DFT results

[HSE06] monoclinic Pb₃SSe₂ in #15: ΔE_f = -0.59 eV atom⁻¹
[HSE06] monoclinic InAl₃Ga₄As₆Sb₂ in #8: minimum distance from Sb to its nearest neighbors = 2.588 Å, largest Sb–ligand distance in the first coordination shell = 2.709 Å